DFT results

Compound	System	Method	net unpaired spin inside the atomic Voronoi polyhedron [electrons]
4H-SiC	B_Si-C_i associate, 4H polytype, charge 0, spin 1/2, on the hexagonal site of Si, about Cs symmetry, nucleus: Si with 4 C at 1.87 to 1.94 Å, 2.94 Å from the atom with the most spin, mean of 2 alike	PBEsol on HSE06 geometries	0.033